At the HSE06 on r2SCAN geometries level, a Zn atom (bonded to 4 O; 3.81 Å from the defect) at interstitial H (charge +1; as a hydroxyl; nearest metals Ga at 2.5 Å, In at 2.7 Å, Zn at 3.0 Å, In at 3.2 Å and Ga at 3.6 Å) in amorphous InGaZnO₄ cooled from the melt at 270 K/ps (remark: such values missed their lab check; a learned potential made the glass) shows a quadrupole coupling C_Q of ⁶⁷Zn of -24.1 MHz.